Within PBEsol, non-crystalline Ni54Al36C10 (from a melt-quench simulation) (remark: some light atoms bonded to each other; not fully relaxed; a learned potential made the glass) is found to have a shortest d(C–C) of 1.38 Å, a separation of the closest C–Al pair of 2.03 Å, a separation of the closest C–Ni pair of 1.81 Å, a shortest d(Al–Al) of 2.51 Å, a separation of the closest Al–Ni pair of 2.26 Å and a shortest d(Ni–Ni) of 2.26 Å.